Simulation summary

rhombohedral Sc3Rh4Al(0001) surface (R-3m)
functional: r2SCAN meta-GGA
surface energy: 2.07 J/m²

rhombohedral magnesium hafnate (R3c)
functional: PBE0
calculated least direct gap: 7.66 eV
calculated band gap with spin-orbit coupling: 7.62 eV
density: 7.32 g/cm³
energy above competing phases: 30 meV/atom

CsPrTeBr2 (Pnma)
functional: r2SCAN+rVV10
remark: 4f moments left out
net magnetic moment: 0.00 μB per atom

monoclinic titanic chloride (P2_1/c)
functional: r2SCAN+U
calculated least direct gap: 3.80 eV

LiMg6InTe8 (Imm2)
functional: HSE06 hybrid DFT
calculated band gap: 1.71 eV

monoclinic KInS2 (C2/c)
functional: HSE06+D3
formation energy: -1.13 eV per atom

tetragonal W2ReGa (P4/nmm)
functional: r2SCAN meta-GGA
shear modulus: 158 GPa
Young's modulus: 398 GPa

hexagonal Zr2N2Te (P6_3/mmc)
functional: r2SCAN meta-GGA
formation energy: -1.66 eV per atom

orthorhombic PrCoGe2 (Cmcm)
functional: r2SCAN meta-GGA
remark: 4f moments left out
largest atomic moment: 0.78 μB
magnetisation: 0.00 T
size of the spin polarisation at Fermi level: 0.00 %
lead of parallel spins over the best other order: -8 meV per magnetic atom

tetragonal Li2Ba2Mg2Al2GeSiN8 (P-4)
functional: r2SCAN meta-GGA
bulk modulus: 117 GPa

La2Ir (Pnma)
functional: revTPSS
density: 7.97 g/cm³
states at Fermi level: 0.74 per eV per atom

tetragonal Ba3TiO4(O2) (I4/mcm)
functional: HSE06 hybrid DFT
calculated band gap: 4.52 eV

trigonal Cd3I5 (P3m1)
functional: r2SCAN+rVV10
density: 5.58 g/cm³
energy above competing phases: 13 meV/atom
cohesive energy: 2.06 eV/atom

tetragonal LaAcCoAlO6(102) surface (P4_2/mmc), non-spin-polarized
functional: r2SCAN meta-GGA
surface energy: 1.77 J/m²

triclinic Y5V2O12 (P-1)
functional: r2SCAN+U
formation energy: -3.51 eV per atom

μ-phase Ta7Fe6
functional: r2SCAN meta-GGA
formation energy: -0.09 eV per atom

orthorhombic MoNiPd(021) surface (Pmmn), non-spin-polarized
functional: r2SCAN meta-GGA
work function: 4.81 eV

hexagonal CaPt3Al2 (P6/mmm)
functional: r2SCAN meta-GGA
volume: 17.6 Å³ per atom

trigonal Cs17Pr18CuS36 (P3m1)
functional: HSEsol
remark: 4f moments left out
net magnetic moment: 0.00 μB per atom

Ta10MoB4C9 (P-3m1)
functional: r2SCAN meta-GGA
density: 13.48 g/cm³
cohesive energy: 8.07 eV/atom
states at Fermi level: 0.315 per eV per atom

cubic TiTa3C4 (Pm-3m)
functional: r2SCAN meta-GGA
formation energy: -0.81 eV per atom

orthorhombic Cu2GaS3 (Fdd2)
functional: r2SCAN meta-GGA
calculated band gap: 0.00 eV

cubic Mn6TiO8(111) surface (Fm-3m)
functional: r2SCAN meta-GGA
surface energy: 1.30 J/m²

trigonal InGa15As16(11-20) surface (P3m1)
functional: r2SCAN meta-GGA
surface energy: 0.63 J/m²

tetragonal Be2GeSiP4 (I-42m)
functional: HSE06+D3
calculated band gap: 1.18 eV

trigonal Rb4InHf3SbO12 (P3m1)
functional: r2SCAN meta-GGA
density: 7.27 g/cm³
energy above competing phases: 14 meV/atom

rhombohedral Ac3AsS3(01-12) surface (R3c)
functional: r2SCAN meta-GGA
surface energy: 0.82 J/m²

wurtzite boron monophosphide, H_i
functional: r2SCAN+rVV10
volume that one added H atom takes up: 7.1 Å³
change of the cell's net moment with one H atom added: 0.98 μB

tetragonal Hf2Pd12Cu2I3 (P-4m2)
functional: r2SCAN+rVV10
bulk modulus: 97 GPa

NaCaBiWO6 (Pna21)
functional: HSE06 hybrid DFT
calculated band gap: 4.20 eV

rhombohedral Cs2Sn2WN4 (R-3)
functional: r2SCAN+rVV10
shear modulus: 14 GPa
Young's modulus: 36 GPa

tetragonal Ag9Zr3O16 (P-4)
functional: r2SCAN meta-GGA
calculated band gap: 0.00 eV